Calculated properties

[SevenNet-l3i5 (machine-learned potential)] rhombohedral BaSr₂Cu (#166) (remark: without LO-TO splitting): ω_max(Γ) = 95 cm^-1
[DFT (LDA)] rhombohedral BaSrSbI (#160) (remark: without LO-TO splitting): ω_max(Γ) = 134 cm^-1
[DFT-PBEsol] trigonal In₂AlAs₃ (#164) (remark: without LO-TO splitting): ω_max(Γ) = 228 cm^-1
[PET-OMat-S+D3(BJ) (machine-learned potential)] monoclinic Ga₄SeS₃ (#12) (remark: without LO-TO splitting): ω_max(Γ) = 353 cm^-1